Computed values

## (101)-oriented alpha-cristobalite SiO2 with 4.9 Q3 Si-OH surface sites per nm², band of the twist of SiH2 bonded to I and O (mixed with the rock of SiH2 bonded to I and O; one mode per cell) at the reacting site after the step O-H* + SiH2I2 → O-SiH2I* + HI, cell area 1.6 nm²
r2SCAN+rVV10 results
remark: the product may have lower forms
fraction of the band's vibrational character from the assigned motion: 62 %